Simulation summary

We ran r²SCAN+rVV10 on tetragonal Cs₂ScCuP₂ (space group P4̄m2) and found that its formation energy is -0.81 eV per atom.
When triclinic AsTe₃ (space group P1̄) is calculated with r²SCAN+rVV10, the volume is 35.0 Å³ per atom.